F7 In2 Tl1 (Imm2, no. 44) by r2SCAN+rVV10 => volume 15 Å³ per atom
Li3OF (Pm-3m) by r²SCAN => volume 9 Å³ per atom
Ag1 Cs1 La2 Te4 (Cmcm, no. 63) by r2SCAN+rVV10 => volume 37 Å³ per atom
Ba3C11O2 (C2/m) by r²SCAN => volume 16 Å³ per atom